Zn3Se2Te (P-3m1) / r²SCAN / formation energy: -0.41 eV/atom
NaCuSc2Te4 (P4/mmm) / GGA-PBE / formation energy: -0.77 eV/atom
PtNi<sub>3</sub>Al<sub>4</sub> (P4/mmm) / GGA-PBEsol / formation energy: -0.73 eV/atom
Al<sub>3</sub>PAs<sub>2</sub> (Imm2) / r²SCAN / formation energy: -0.67 eV/atom
CaLu<sub>2</sub>ZrCu<sub>4</sub> (R-3m) / PW91 (remark: doubtful: it includes the strain energy of another functional's geometry) / formation energy: -0.16 eV/atom
Cr6GaAl (Pm-3) / MACE-MPA-0 (machine-learned potential) / formation energy: -0.04 eV/atom
LiRhPtBi (F-43m) / PET-OMAD-S (machine-learned potential) / formation energy: -0.23 eV/atom
PbGe3Se2Te2 (C2/m) / MACE-MPA-0 (machine-learned potential) / formation energy: -0.21 eV/atom
NbMoSe<sub>3</sub>S (P3m1) / r2SCAN+rVV10 (remark: doubtful: it includes the strain energy of another functional's geometry) / formation energy: -0.91 eV/atom
TiTa2NbC4 (R3m) / rev-vdW-DF2 (remark: doubtful: it includes the strain energy of another functional's geometry) / formation energy: -0.81 eV/atom
GeSc2Te4 (R-3m) / rev-vdW-DF2 (remark: doubtful: it includes the strain energy of another functional's geometry) / formation energy: -0.86 eV/atom
WCo7 (Pmm2) / DFT-LDA (remark: doubtful: it includes the strain energy of another functional's geometry) / formation energy: 0.06 eV/atom
ferroelectric LiTaO<sub>3</sub> / GGA-PBEsol / formation energy: -2.79 eV/atom; vs experiment: formation enthalpy -1419.2 kJ/mol (hexagonal, 298 K)
Pb<sub>2</sub>BiTaO<sub>6</sub> (I4/m) / LAK (remark: doubtful: it includes the strain energy of another functional's geometry) / formation energy: -1.99 eV/atom
ordered SnGe<sub>0.5</sub>Si<sub>0.5</sub>O<sub>3</sub> (R3) / GGA-PBEsol / formation energy: -1.90 eV/atom
PdNi<sub>3</sub>Si<sub>8</sub> (P4/mmm) / MACE-MPA-0 (machine-learned potential) / formation energy: -0.30 eV/atom